Formula; Space group; Functional; Formation energy [eV/atom]
Ba₃CeSe₇; No. 44; r²SCAN+rVV10; -1.86
Zn₄Ga₅Al₂; No. 71; r²SCAN; 0.12
ZnMn₄Se₈; No. 216; r²SCAN; -0.72
Ti₃MnGa₂C₂; No. 156; r²SCAN; -0.65
ZnIn₂CrO₆; No. 1; r²SCAN+U; -1.86
Hf₄CoGe; No. 97; r²SCAN; -0.41
K₂Ag₂US₄; No. 12; r²SCAN; -1.24
Na₃RhH₄; No. 63; r²SCAN; -0.34
TaPt3; Pmmn; r²SCAN; -0.77
Na2DyWO4(PO4); Ibca; r²SCAN; -2.77
Li2Co(CO3)2·4H2O; C2/c; r²SCAN+U+rVV10; -1.43
Er₂Nb₃Ge₄; No. 62; r²SCAN; -0.83
Ca₂In₅Sn; No. 55; r²SCAN; -0.41
ZrAl₂Si; No. 139; r²SCAN; -0.47
RbNbNiS3; P21/m; r²SCAN; -1.18
Tl₂CdFeCl₆; No. 99; r²SCAN+U+rVV10; -1.23